Relaxed structures from a DFT study of these cases:
- a layer of atomic F on the Si/Ti-terminated TiSi(210) surface; axes b < c < a, 5.1 F atoms/nm²
- subsurface interstitial F under the Si/Ti-terminated TiSi(210) surface; axes b < c < a
- inward diffusion of F at the Si/Ti-terminated TiSi(210) surface; axes b < c < a
- outward diffusion of F at the Si/Ti-terminated TiSi(210) surface; axes b < c < a
- the transition state for diffusion of F into the Si/Ti-terminated TiSi(210) surface; axes b < c < a

They can include metastable forms, forms that only their symmetry keeps from distorting, and reference structures, such as a clean host or a free molecule. Many lattices were held, and may come from another functional. Learned potentials proposed many of the starting structures, and made any amorphous part.

A slab (5 F, 40 Si and 40 Ti atoms), relaxed in rev-vdW-DF2 with the first 24 atoms held:
85
Lattice="10.9641 0 0 -4.5495 8.8918 0 0 0 24" pbc="T T F"
Si 2.249 3.132 5.5
Si 7.063 4.437 5.5
Si -0.026 7.578 5.5
Si 4.788 8.883 5.5
Ti 0.701 1.08 5.642
Ti 4.493 4.382 5.642
Ti -1.574 5.526 5.642
Ti 2.218 8.828 5.642
Ti 3.853 1.25 6.136
Ti 8.75 2.393 6.136
Ti 1.578 5.696 6.136
Ti 6.475 6.839 6.136
Si 6.18 2.338 6.278
Si 0.03 3.644 6.278
Si 3.905 6.785 6.278
Si -2.245 8.089 6.278
Si -0.157 1.901 7.926
Si 4.657 3.206 7.926
Si -2.432 6.347 7.926
Si 2.382 7.652 7.926
Ti 2.087 3.151 8.068
Ti 6.984 4.295 8.068
Ti -0.188 7.597 8.068
Ti 4.709 8.741 8.068
Ti 1.445 0.028 8.567
Ti 6.355 1.154 8.572
Ti -0.828 4.477 8.577
Ti 4.078 5.599 8.57
Si 3.776 1.11 8.7
Si 8.591 2.416 8.708
Si 1.499 5.558 8.704
Si 6.318 6.855 8.703
Si 2.259 1.976 10.348
Si 8.408 0.676 10.356
Si 6.133 5.117 10.356
Si -0.019 6.423 10.364
Ti -0.314 1.929 10.494
Ti 4.581 3.067 10.494
Ti -2.591 6.347 10.51
Ti 2.306 7.517 10.493
Ti 7.749 3.246 11.006
Ti 1.679 4.381 10.987
Ti 5.466 7.682 10.986
Ti -0.591 8.833 10.988
Si 6.199 1.197 11.136
Si 3.917 5.637 11.133
Si -3.159 8.765 11.12
Si -0.896 4.337 11.153
Si -0.144 0.722 12.732
Si 3.723 3.897 12.757
Si 1.445 8.345 12.759
Ti 8.251 0.669 12.933
Ti 2.164 1.847 12.915
Ti 5.984 5.12 12.921
Si -2.397 5.17 12.864
Ti -0.099 6.296 12.944
Ti 5.355 2.027 13.404
Ti -0.68 3.121 13.394
Ti 3.067 6.473 13.403
Ti -2.985 7.602 13.388
Si 7.692 3.084 13.64
Si 1.517 4.407 13.603
Si 5.397 7.534 13.602
Si -0.757 8.854 13.605
Ti -0.19 0.62 15.221
Ti 3.592 3.942 15.263
Si 6.141 3.889 15.34
Ti 1.327 8.376 15.265
Si 1.347 2.705 15.368
Si -0.968 7.182 15.385
Si 3.912 8.364 15.383
Ti -2.493 5.029 15.674
Si 5.175 1.864 16.018
Si -0.866 3.002 15.999
Si 2.899 6.33 16.018
Si -3.231 7.63 15.963
Ti 2.879 0.795 16.085
Ti 7.814 1.856 16.081
Ti 0.604 5.227 16.052
Ti 5.529 6.309 16.068
F 8.305 4.989 17.469
F 0.45 5.299 17.832
F 5.551 6.141 17.844
F 2.75 0.924 17.866
F 7.825 1.704 17.863

A slab (5 F, 40 Si and 40 Ti atoms), relaxed in rev-vdW-DF2 with the first 24 atoms held:
85
Lattice="10.9641 0 0 -4.5495 8.8918 0 0 0 24" pbc="T T F"
Si 2.249 3.132 5.5
Si 7.063 4.437 5.5
Si -0.026 7.578 5.5
Si 4.788 8.883 5.5
Ti 0.701 1.08 5.642
Ti 4.493 4.382 5.642
Ti -1.574 5.526 5.642
Ti 2.218 8.828 5.642
Ti 3.853 1.25 6.136
Ti 8.75 2.393 6.136
Ti 1.578 5.696 6.136
Ti 6.475 6.839 6.136
Si 6.18 2.338 6.278
Si 0.03 3.644 6.278
Si 3.905 6.785 6.278
Si -2.245 8.089 6.278
Si -0.157 1.901 7.926
Si 4.657 3.206 7.926
Si -2.432 6.347 7.926
Si 2.382 7.652 7.926
Ti 2.087 3.151 8.068
Ti 6.984 4.295 8.068
Ti -0.188 7.597 8.068
Ti 4.709 8.741 8.068
Ti 1.445 0.03 8.572
Ti 6.355 1.154 8.57
Ti -0.829 4.476 8.58
Ti 4.079 5.599 8.569
Si 3.776 1.11 8.701
Si 8.594 2.411 8.704
Si 1.5 5.557 8.704
Si 6.318 6.859 8.704
Si 8.407 0.673 10.358
Si 2.257 1.979 10.353
Si 6.132 5.121 10.351
Si -0.017 6.421 10.363
Ti -0.315 1.914 10.508
Ti 4.581 3.072 10.488
Ti -2.588 6.358 10.502
Ti 2.302 7.518 10.495
Ti 7.748 3.244 10.989
Ti 1.679 4.385 10.991
Ti 5.474 7.688 10.992
Ti -0.591 8.831 10.989
Si 6.196 1.199 11.134
Si 3.919 5.647 11.13
Si -3.157 8.77 11.136
Si -0.885 4.318 11.152
Si 3.723 3.909 12.747
Si -0.128 0.728 12.773
Si -2.415 5.175 12.77
Si 1.448 8.35 12.761
Ti 8.259 0.684 12.939
Ti 2.177 1.856 12.92
Ti 5.976 5.129 12.917
Ti -0.115 6.308 12.942
Ti 5.342 2.042 13.395
Ti -0.721 3.112 13.445
Ti 3.082 6.487 13.406
Ti -2.962 7.582 13.405
Si 7.658 3.11 13.599
Si 1.515 4.423 13.608
Si 5.414 7.549 13.61
Si -0.752 8.864 13.613
Ti 3.621 3.978 15.249
Ti -0.173 0.636 15.302
Si 1.381 2.762 15.346
Ti -2.479 5.08 15.287
Ti 1.333 8.405 15.267
Si 6.182 3.939 15.377
Si -0.949 7.182 15.41
Si 3.916 8.362 15.361
Si 5.171 1.912 16
Ti 7.779 1.879 16.017
Si -0.895 3.242 16.034
Si 2.928 6.349 16.023
Si -3.194 7.575 16.012
Ti 2.884 0.826 16.068
Ti 0.651 5.288 16.098
Ti 5.56 6.325 16.074
F -0.748 1.772 17.059
F 2.728 0.942 17.849
F 7.678 1.728 17.805
F 0.518 5.365 17.886
F 5.562 6.143 17.857

A slab (5 F, 40 Si and 40 Ti atoms), relaxed in rev-vdW-DF2 with the first 24 atoms held:
85
Lattice="10.9641 0 0 -4.5495 8.8918 0 0 0 24" pbc="T T F"
Si 2.249 3.132 5.5
Si 7.063 4.437 5.5
Si -0.026 7.578 5.5
Si 4.788 8.883 5.5
Ti 0.701 1.08 5.642
Ti 4.493 4.382 5.642
Ti -1.574 5.526 5.642
Ti 2.218 8.828 5.642
Ti 3.853 1.25 6.136
Ti 8.75 2.393 6.136
Ti 1.578 5.696 6.136
Ti 6.475 6.839 6.136
Si 6.18 2.338 6.278
Si 0.03 3.644 6.278
Si 3.905 6.785 6.278
Si -2.245 8.089 6.278
Si -0.157 1.901 7.926
Si 4.657 3.206 7.926
Si -2.432 6.347 7.926
Si 2.382 7.652 7.926
Ti 2.087 3.151 8.068
Ti 6.984 4.295 8.068
Ti -0.188 7.597 8.068
Ti 4.709 8.741 8.068
Ti 1.443 0.026 8.584
Ti 6.353 1.154 8.566
Ti -0.829 4.477 8.572
Ti 4.076 5.6 8.578
Si 3.772 1.109 8.704
Si 8.593 2.414 8.701
Si 1.501 5.558 8.701
Si 6.317 6.856 8.706
Si 8.404 0.676 10.338
Si 2.257 1.973 10.365
Si 6.132 5.124 10.365
Si -0.015 6.423 10.353
Ti -0.312 1.907 10.508
Ti 4.575 3.074 10.49
Ti -2.588 6.368 10.497
Ti 2.307 7.521 10.495
Ti 7.744 3.241 10.991
Ti 1.68 4.385 10.987
Ti 5.473 7.695 10.996
Ti -0.596 8.826 10.995
Si 6.186 1.198 11.127
Si -0.889 4.322 11.13
Si 3.92 5.65 11.142
Si -3.162 8.768 11.162
Si 3.72 3.894 12.748
Si -0.13 0.747 12.821
Si -2.415 5.188 12.755
Si 1.446 8.35 12.758
Ti 8.249 0.721 12.876
Ti 2.178 1.84 12.944
Ti -0.088 6.285 12.924
Ti 5.975 5.135 12.96
Ti 5.336 2.037 13.405
Ti -0.722 3.153 13.402
Ti 3.07 6.453 13.413
Ti -2.979 7.582 13.463
Si 7.654 3.122 13.612
Si 1.516 4.385 13.606
Si 5.394 7.551 13.57
Si -0.754 8.844 13.608
Ti 3.586 3.917 15.236
Si 3.78 8.431 15.157
Ti -2.436 5.048 15.257
Ti 1.301 8.43 15.282
Ti -0.224 0.536 15.425
Si 1.31 2.676 15.385
Si 6.172 3.994 15.434
Si -0.846 7.111 15.35
Ti 5.592 6.526 15.87
Si 5.176 1.919 16.01
Si -0.931 3.086 16.019
Ti 2.906 0.771 16.088
Ti 7.796 1.875 16.069
Ti 0.656 5.184 16.107
Si 2.895 6.373 16.072
Si -2.988 7.445 16.093
F 5.795 8.281 17.054
F 4.09 6.332 17.386
F 7.824 1.655 17.847
F 2.76 0.929 17.87
F 0.598 5.278 17.898

A slab (5 F, 40 Si and 40 Ti atoms), relaxed in rev-vdW-DF2 with the first 24 atoms held:
85
Lattice="10.9641 0 0 -4.5495 8.8918 0 0 0 24" pbc="T T F"
Si 2.249 3.132 5.5
Si 7.063 4.437 5.5
Si -0.026 7.578 5.5
Si 4.788 8.883 5.5
Ti 0.701 1.08 5.642
Ti 4.493 4.382 5.642
Ti -1.574 5.526 5.642
Ti 2.218 8.828 5.642
Ti 3.853 1.25 6.136
Ti 8.75 2.393 6.136
Ti 1.578 5.696 6.136
Ti 6.475 6.839 6.136
Si 6.18 2.338 6.278
Si 0.03 3.644 6.278
Si 3.905 6.785 6.278
Si -2.245 8.089 6.278
Si -0.157 1.901 7.926
Si 4.657 3.206 7.926
Si -2.432 6.347 7.926
Si 2.382 7.652 7.926
Ti 2.087 3.151 8.068
Ti 6.984 4.295 8.068
Ti -0.188 7.597 8.068
Ti 4.709 8.741 8.068
Ti 1.445 0.031 8.57
Ti 6.35 1.155 8.585
Ti -0.83 4.476 8.573
Ti 4.078 5.6 8.57
Si 3.774 1.111 8.703
Si 8.591 2.411 8.704
Si 1.499 5.557 8.703
Si 6.317 6.857 8.702
Si 8.403 0.675 10.36
Si 2.259 1.976 10.355
Si 6.131 5.117 10.354
Si -0.016 6.423 10.357
Ti -0.314 1.912 10.492
Ti 4.583 3.065 10.502
Ti -2.588 6.357 10.494
Ti 2.301 7.521 10.499
Ti 7.745 3.239 10.993
Ti 1.682 4.384 10.986
Ti 5.469 7.685 10.987
Ti -0.592 8.832 10.992
Si -0.885 4.319 11.132
Si 3.92 5.64 11.135
Si -3.159 8.765 11.13
Si 6.192 1.204 11.166
Si -0.138 0.728 12.751
Si 3.721 3.894 12.757
Si -2.41 5.176 12.758
Si 1.454 8.338 12.775
Ti 8.256 0.67 12.937
Ti 2.169 1.844 12.927
Ti 5.98 5.118 12.927
Ti -0.102 6.294 12.925
Ti -0.701 3.14 13.401
Ti 3.077 6.468 13.412
Ti -2.976 7.581 13.397
Ti 5.323 2.028 13.47
Si 7.669 3.091 13.602
Si 1.524 4.408 13.599
Si 5.405 7.539 13.602
Si -0.746 8.847 13.606
Ti -0.161 0.62 15.249
Ti 3.606 3.981 15.255
Ti -2.431 5.06 15.259
Ti 1.339 8.401 15.293
Si 1.346 2.733 15.375
Si 6.207 3.934 15.354
Si -0.933 7.164 15.392
Si 3.935 8.363 15.38
Ti 2.875 0.78 16.015
Ti 7.893 1.873 15.998
Si -0.88 3.107 16.014
Si 2.914 6.344 16.021
Si -3.18 7.537 16
Ti 0.626 5.251 16.068
Ti 5.562 6.31 16.059
Si 5.224 1.87 16.257
F 2.747 0.958 17.791
F 7.821 1.71 17.782
F 5.084 2.478 17.785
F 5.565 6.159 17.843
F 0.488 5.354 17.852

A slab (5 F, 40 Si and 40 Ti atoms), relaxed in rev-vdW-DF2 with the first 24 atoms held:
85
Lattice="10.9641 0 0 -4.5495 8.8918 0 0 0 24" pbc="T T F"
Si 2.249 3.132 5.5
Si 7.063 4.437 5.5
Si -0.026 7.578 5.5
Si 4.788 8.883 5.5
Ti 0.701 1.08 5.642
Ti 4.493 4.382 5.642
Ti -1.574 5.526 5.642
Ti 2.218 8.828 5.642
Ti 3.853 1.25 6.136
Ti 8.75 2.393 6.136
Ti 1.578 5.696 6.136
Ti 6.475 6.839 6.136
Si 6.18 2.338 6.278
Si 0.03 3.644 6.278
Si 3.905 6.785 6.278
Si -2.245 8.089 6.278
Si -0.157 1.901 7.926
Si 4.657 3.206 7.926
Si -2.432 6.347 7.926
Si 2.382 7.652 7.926
Ti 2.087 3.151 8.068
Ti 6.984 4.295 8.068
Ti -0.188 7.597 8.068
Ti 4.709 8.741 8.068
Ti 1.443 0.031 8.581
Ti 6.353 1.152 8.58
Ti -0.831 4.477 8.573
Ti 4.082 5.596 8.58
Si 3.773 1.111 8.701
Si 8.593 2.414 8.704
Si 1.503 5.552 8.699
Si 6.316 6.861 8.712
Si 8.406 0.674 10.349
Si 2.262 1.978 10.364
Si 6.141 5.121 10.368
Si -0.008 6.422 10.351
Ti -0.312 1.909 10.501
Ti 4.585 3.066 10.505
Ti -2.577 6.378 10.476
Ti 2.324 7.503 10.476
Ti 7.744 3.24 11.003
Ti 1.689 4.386 10.996
Ti 5.475 7.687 11.022
Ti -0.599 8.827 10.979
Si -0.882 4.325 11.125
Si -3.161 8.773 11.148
Si 6.194 1.186 11.159
Si 3.93 5.641 11.154
Si -2.397 5.266 12.733
Si 1.433 8.257 12.702
Si -0.132 0.745 12.789
Si 3.742 3.894 12.775
Ti 8.286 0.637 12.901
Ti 2.189 1.846 12.949
Ti -0.089 6.269 12.932
Ti 5.983 5.14 12.957
Ti -0.683 3.171 13.392
Ti -2.961 7.628 13.43
Ti 5.351 2.022 13.461
Ti 3.097 6.488 13.45
Si 7.741 3.276 13.557
Si 1.55 4.405 13.625
Si -0.718 8.854 13.617
Si 5.421 7.551 13.685
F 7.055 1.209 14.524
Ti -0.141 0.602 15.303
Ti 3.641 3.903 15.285
Ti -2.421 5.068 15.256
Ti 1.397 8.39 15.275
Si 1.332 2.725 15.414
Si -0.92 7.182 15.401
Si 6.25 3.873 15.455
Si 4.049 8.248 15.679
Si -0.949 3.068 15.98
Si -3.179 7.521 16.029
Ti 2.894 0.802 16.06
Ti 0.613 5.235 16.075
Si 2.939 6.253 16.088
Ti 5.602 6.227 16.174
Si 5.133 1.98 16.291
Ti 7.86 1.798 16.439
F 2.714 0.811 17.852
F 0.411 5.289 17.856
F 5.65 5.997 17.947
F 7.929 1.718 18.204

A slab (5 F, 40 Si and 40 Ti atoms), relaxed in rev-vdW-DF2 with the first 24 atoms held:
85
Lattice="10.9641 0 0 -4.5495 8.8918 0 0 0 24" pbc="T T F"
Si 2.249 3.132 5.5
Si 7.063 4.437 5.5
Si -0.026 7.578 5.5
Si 4.788 8.883 5.5
Ti 0.701 1.08 5.642
Ti 4.493 4.382 5.642
Ti -1.574 5.526 5.642
Ti 2.218 8.828 5.642
Ti 3.853 1.25 6.136
Ti 8.75 2.393 6.136
Ti 1.578 5.696 6.136
Ti 6.475 6.839 6.136
Si 6.18 2.338 6.278
Si 0.03 3.644 6.278
Si 3.905 6.785 6.278
Si -2.245 8.089 6.278
Si -0.157 1.901 7.926
Si 4.657 3.206 7.926
Si -2.432 6.347 7.926
Si 2.382 7.652 7.926
Ti 2.087 3.151 8.068
Ti 6.984 4.295 8.068
Ti -0.188 7.597 8.068
Ti 4.709 8.741 8.068
Ti 1.444 0.032 8.572
Ti 6.352 1.152 8.568
Ti -0.829 4.476 8.581
Ti 4.08 5.601 8.565
Si 3.776 1.11 8.704
Si 8.59 2.416 8.71
Si 1.5 5.556 8.706
Si 6.319 6.86 8.7
Si 6.135 5.119 10.335
Si 8.414 0.674 10.357
Si 2.262 1.982 10.356
Si -0.015 6.421 10.368
Ti -0.309 1.927 10.493
Ti 4.587 3.069 10.499
Ti -2.588 6.354 10.51
Ti 2.309 7.513 10.498
Ti 7.749 3.247 11.016
Ti 1.684 4.382 10.995
Ti 5.473 7.685 10.988
Ti -0.592 8.831 10.994
Si 6.203 1.189 11.127
Si 3.926 5.632 11.132
Si -3.158 8.77 11.125
Si -0.885 4.328 11.157
Si -0.134 0.74 12.744
Si 3.732 3.89 12.773
Si -2.419 5.17 12.816
Si 1.447 8.353 12.762
Ti 8.26 0.687 12.932
Ti 2.178 1.846 12.93
Ti 5.969 5.125 12.908
Ti -0.103 6.294 12.954
Ti 5.342 2.01 13.374
Ti -0.702 3.138 13.426
Ti 3.05 6.499 13.392
Ti -2.966 7.604 13.393
Si 1.544 4.409 13.625
Si 5.406 7.566 13.611
Si -0.747 8.846 13.623
Si 7.63 3.117 13.665
F 5.762 5.07 15.039
Ti -0.149 0.64 15.248
Ti 3.739 4.013 15.288
Ti 1.343 8.397 15.278
Si 1.388 2.751 15.415
Ti -2.497 5.021 15.35
Si -0.962 7.156 15.416
Si 3.946 8.377 15.383
Si 5.23 1.926 15.971
Si -0.872 3.113 16.024
Si -3.244 7.543 15.98
Ti 2.913 0.799 16.085
Ti 7.865 1.897 16.085
Ti 0.637 5.269 16.084
Si 2.943 6.358 16.052
Si 6.248 3.921 16.707
Ti 5.477 6.491 16.696
F 2.794 0.903 17.869
F 7.966 1.523 17.85
F 0.506 5.38 17.87
F 5.416 6.869 18.418

A slab (5 F, 40 Si and 40 Ti atoms), relaxed in rev-vdW-DF2 with the first 24 atoms held:
85
Lattice="10.9641 0 0 -4.5495 8.8918 0 0 0 24" pbc="T T F"
Si 2.249 3.132 5.5
Si 7.063 4.437 5.5
Si -0.026 7.578 5.5
Si 4.788 8.883 5.5
Ti 0.701 1.08 5.642
Ti 4.493 4.382 5.642
Ti -1.574 5.526 5.642
Ti 2.218 8.828 5.642
Ti 3.853 1.25 6.136
Ti 8.75 2.393 6.136
Ti 1.578 5.696 6.136
Ti 6.475 6.839 6.136
Si 6.18 2.338 6.278
Si 0.03 3.644 6.278
Si 3.905 6.785 6.278
Si -2.245 8.089 6.278
Si -0.157 1.901 7.926
Si 4.657 3.206 7.926
Si -2.432 6.347 7.926
Si 2.382 7.652 7.926
Ti 2.087 3.151 8.068
Ti 6.984 4.295 8.068
Ti -0.188 7.597 8.068
Ti 4.709 8.741 8.068
Ti 1.443 0.028 8.581
Ti 6.351 1.153 8.562
Ti -0.829 4.474 8.589
Ti 4.085 5.597 8.575
Si 3.771 1.117 8.691
Si 8.591 2.411 8.709
Si 1.506 5.55 8.707
Si 6.319 6.86 8.706
Si 2.244 1.982 10.344
Si 8.403 0.671 10.366
Si 6.144 5.129 10.367
Si -0.01 6.397 10.363
Ti -0.324 1.92 10.509
Ti 4.597 3.102 10.452
Ti -2.585 6.367 10.505
Ti 2.295 7.514 10.503
Ti -0.598 8.781 10.911
Ti 7.758 3.25 11.01
Ti 1.682 4.388 11.016
Ti 5.473 7.687 10.994
Si 6.204 1.201 11.123
Si 3.922 5.654 11.138
Si -0.889 4.321 11.157
Si -3.176 8.774 11.166
F 3.846 1.132 12.668
Si -0.213 0.708 12.775
Si 3.702 3.94 12.771
Si -2.404 5.209 12.792
Si 1.472 8.313 12.795
Ti 8.219 0.685 12.961
Ti 1.977 1.895 12.995
Ti 5.986 5.103 12.955
Ti -0.105 6.306 12.968
Ti 5.502 2.125 13.437
Ti -0.691 3.156 13.443
Ti 3.073 6.466 13.417
Ti -3.024 7.586 13.461
Si 7.743 3.13 13.644
Si 5.374 7.53 13.631
Si 1.506 4.439 13.674
Si -0.795 8.594 13.925
Ti -0.208 0.611 15.293
Ti 3.599 3.923 15.285
Ti -2.461 5.046 15.323
Ti 1.302 8.35 15.305
Si 6.186 3.913 15.429
Si 3.895 8.344 15.417
Si 1.312 2.703 15.455
Si -0.931 7.055 15.744
Si 5.127 1.867 15.989
Si 2.897 6.308 16.03
Ti 7.792 1.848 16.073
Si -0.948 3.08 16.059
Ti 5.533 6.294 16.092
Si -3.224 7.546 16.068
Ti 2.831 0.777 16.211
Ti 0.648 5.159 16.233
F 7.737 1.64 17.854
F 5.534 6.107 17.875
F 2.744 0.907 17.995
F 0.608 5.143 18.02

A slab (5 F, 40 Si and 40 Ti atoms), relaxed in rev-vdW-DF2 with the first 24 atoms held:
85
Lattice="10.9641 0 0 -4.5495 8.8918 0 0 0 24" pbc="T T F"
Si 2.249 3.132 5.5
Si 7.063 4.437 5.5
Si -0.026 7.578 5.5
Si 4.788 8.883 5.5
Ti 0.701 1.08 5.642
Ti 4.493 4.382 5.642
Ti -1.574 5.526 5.642
Ti 2.218 8.828 5.642
Ti 3.853 1.25 6.136
Ti 8.75 2.393 6.136
Ti 1.578 5.696 6.136
Ti 6.475 6.839 6.136
Si 6.18 2.338 6.278
Si 0.03 3.644 6.278
Si 3.905 6.785 6.278
Si -2.245 8.089 6.278
Si -0.157 1.901 7.926
Si 4.657 3.206 7.926
Si -2.432 6.347 7.926
Si 2.382 7.652 7.926
Ti 2.087 3.151 8.068
Ti 6.984 4.295 8.068
Ti -0.188 7.597 8.068
Ti 4.709 8.741 8.068
Ti 1.446 0.027 8.582
Ti 6.359 1.145 8.584
Ti -0.841 4.471 8.564
Ti 4.076 5.594 8.582
Si 3.784 1.101 8.708
Si 8.594 2.412 8.707
Si 1.491 5.558 8.711
Si 6.316 6.856 8.709
Si -0.118 6.456 10.283
Si 8.434 0.685 10.369
Si 2.283 1.953 10.362
Si 6.179 5.095 10.36
Ti -0.289 1.927 10.506
Ti 4.592 3.06 10.504
Ti -2.613 6.365 10.509
Ti 2.352 7.546 10.476
Ti 7.785 3.247 11.011
Ti 1.7 4.331 10.957
Ti 5.491 7.698 11.016
Ti -0.559 8.835 11.029
Si 6.225 1.232 11.146
Si -0.864 4.342 11.149
Si 4.064 5.597 11.146
Si -3.141 8.769 11.155
F 1.729 6.158 12.012
Si -0.111 0.751 12.786
Si 3.738 3.909 12.794
Si -2.407 5.176 12.779
Si 1.427 8.507 12.826
Ti 8.29 0.672 12.952
Ti 2.194 1.847 12.955
Ti 6.007 5.115 12.978
Ti -0.159 6.306 13.023
Ti 5.369 2.076 13.436
Ti -0.668 3.16 13.425
Ti -2.939 7.596 13.43
Ti 3.151 6.505 13.509
Si 7.714 3.095 13.641
Si 3.803 0 13.677
Si 5.455 7.554 13.651
Si 1.581 4.303 13.777
Ti -0.139 0.631 15.3
Ti 3.672 3.939 15.33
Ti -2.401 5.078 15.285
Ti 1.378 8.374 15.31
Si 6.25 3.919 15.44
Si 1.378 2.703 15.517
Si -0.917 7.192 15.456
Si 3.97 8.372 15.45
Si 5.241 1.878 16.05
Si -0.879 3.119 16.044
Si -3.16 7.568 16.047
Ti 7.875 1.87 16.107
Ti 0.647 5.276 16.137
Si 2.966 6.332 16.093
Ti 5.605 6.309 16.115
Ti 2.941 0.804 16.158
F 2.818 0.882 17.943
F 7.879 1.711 17.892
F 0.504 5.373 17.919
F 5.63 6.126 17.898

A slab (5 F, 40 Si and 40 Ti atoms), relaxed in rev-vdW-DF2 with the first 24 atoms held:
85
Lattice="10.9641 0 0 -4.5495 8.8918 0 0 0 24" pbc="T T F"
Si 2.249 3.132 5.5
Si 7.063 4.437 5.5
Si -0.026 7.578 5.5
Si 4.788 8.883 5.5
Ti 0.701 1.08 5.642
Ti 4.493 4.382 5.642
Ti -1.574 5.526 5.642
Ti 2.218 8.828 5.642
Ti 3.853 1.25 6.136
Ti 8.75 2.393 6.136
Ti 1.578 5.696 6.136
Ti 6.475 6.839 6.136
Si 6.18 2.338 6.278
Si 0.03 3.644 6.278
Si 3.905 6.785 6.278
Si -2.245 8.089 6.278
Si -0.157 1.901 7.926
Si 4.657 3.206 7.926
Si -2.432 6.347 7.926
Si 2.382 7.652 7.926
Ti 2.087 3.151 8.068
Ti 6.984 4.295 8.068
Ti -0.188 7.597 8.068
Ti 4.709 8.741 8.068
Ti 1.444 0.024 8.593
Ti 6.353 1.154 8.57
Ti -0.832 4.474 8.571
Ti 4.081 5.598 8.573
Si 3.77 1.115 8.696
Si 8.592 2.413 8.709
Si 1.501 5.553 8.695
Si 6.319 6.855 8.706
Si -0.016 6.42 10.341
Si 8.409 0.676 10.356
Si 2.26 1.966 10.365
Si 6.133 5.12 10.367
Ti -0.308 1.906 10.501
Ti 4.577 3.072 10.491
Ti -2.587 6.354 10.505
Ti 2.311 7.516 10.482
Ti 7.746 3.246 11.006
Ti 1.683 4.383 10.976
Ti 5.477 7.687 10.994
Ti -0.583 8.83 10.963
Si 6.198 1.207 11.135
Si -0.889 4.322 11.135
Si 3.921 5.641 11.136
Si -3.143 8.746 11.188
Si 1.472 8.346 12.735
Si -0.141 0.733 12.764
Si 3.725 3.898 12.757
Si -2.409 5.192 12.789
Ti 8.254 0.694 12.926
Ti 2.168 1.855 12.949
Ti -0.079 6.286 12.889
Ti 5.974 5.13 12.955
Ti 5.353 2.027 13.434
Ti -0.702 3.136 13.399
Ti 3.063 6.475 13.399
Si -0.75 8.844 13.51
Si 7.674 3.112 13.625
Si 1.521 4.401 13.6
Ti -3.01 7.57 13.569
Si 5.373 7.56 13.61
Si -0.875 7.165 15.222
Ti 1.321 8.433 15.235
Ti -0.226 0.652 15.255
Ti 3.592 3.948 15.259
Ti -2.45 5.082 15.325
Si 1.326 2.727 15.417
Si 6.176 3.927 15.397
Si 3.89 8.393 15.378
Ti 2.964 0.814 15.744
Si -0.927 3.122 16.005
Ti 0.604 5.267 16.044
Si 2.896 6.351 16.008
Ti 5.486 6.352 16.039
Si 5.158 1.906 16.085
Ti 7.818 1.883 16.084
Si -3.185 7.688 16.196
F -2.852 6.253 17.149
F -2.376 8.71 17.423
F 0.422 5.403 17.825
F 5.516 6.19 17.828
F 7.813 1.71 17.87

A slab (5 F, 40 Si and 40 Ti atoms), relaxed in rev-vdW-DF2 with the first 24 atoms held:
85
Lattice="10.9641 0 0 -4.5495 8.8918 0 0 0 24" pbc="T T F"
Si 2.249 3.132 5.5
Si 7.063 4.437 5.5
Si -0.026 7.578 5.5
Si 4.788 8.883 5.5
Ti 0.701 1.08 5.642
Ti 4.493 4.382 5.642
Ti -1.574 5.526 5.642
Ti 2.218 8.828 5.642
Ti 3.853 1.25 6.136
Ti 8.75 2.393 6.136
Ti 1.578 5.696 6.136
Ti 6.475 6.839 6.136
Si 6.18 2.338 6.278
Si 0.03 3.644 6.278
Si 3.905 6.785 6.278
Si -2.245 8.089 6.278
Si -0.157 1.901 7.926
Si 4.657 3.206 7.926
Si -2.432 6.347 7.926
Si 2.382 7.652 7.926
Ti 2.087 3.151 8.068
Ti 6.984 4.295 8.068
Ti -0.188 7.597 8.068
Ti 4.709 8.741 8.068
Ti 1.444 0.032 8.567
Ti 6.353 1.153 8.57
Ti -0.828 4.477 8.573
Ti 4.08 5.6 8.581
Si 3.774 1.112 8.7
Si 8.593 2.411 8.699
Si 1.502 5.554 8.703
Si 6.317 6.859 8.711
Si 8.412 0.671 10.35
Si 2.26 1.985 10.354
Si 6.133 5.12 10.367
Si -0.012 6.425 10.359
Ti -0.313 1.919 10.496
Ti 4.578 3.072 10.507
Ti -2.585 6.362 10.496
Ti 2.316 7.508 10.49
Ti 7.753 3.242 10.981
Ti 1.689 4.389 10.999
Ti 5.471 7.683 11.012
Ti -0.594 8.834 10.979
Si 6.202 1.192 11.127
Si -0.881 4.325 11.134
Si -3.164 8.774 11.12
Si 3.926 5.632 11.155
Si 1.449 8.337 12.737
Si -0.134 0.723 12.76
Si 3.722 3.9 12.818
Si -2.415 5.173 12.76
Ti 8.266 0.644 12.921
Ti 2.165 1.854 12.922
Ti -0.115 6.302 12.938
Ti 5.973 5.11 12.961
Ti 5.35 2.017 13.389
Ti -0.691 3.145 13.401
Ti 3.096 6.49 13.422
Ti -2.956 7.593 13.36
Si 7.701 3.063 13.579
Si 1.522 4.429 13.623
Si -0.757 8.863 13.59
Si 5.437 7.523 13.677
Ti 1.315 8.423 15.226
Ti -0.178 0.652 15.267
Si 6.267 3.855 15.304
Ti -2.45 5.071 15.265
Si 1.315 2.746 15.385
Ti 3.599 3.988 15.415
Si -0.97 7.195 15.397
Si 3.921 8.393 15.39
Si -3.259 7.519 15.938
Ti 2.876 0.819 16.045
Si 5.211 1.85 16
Si -0.934 3.106 16.011
Si 2.771 6.473 15.994
Ti 7.82 1.863 16.096
Ti 0.569 5.253 16.085
Ti 5.397 6.255 16.316
F 4.444 4.594 17.131
F 2.68 0.9 17.823
F 7.841 1.693 17.878
F 0.442 5.321 17.871
F 5.552 6.761 18.027
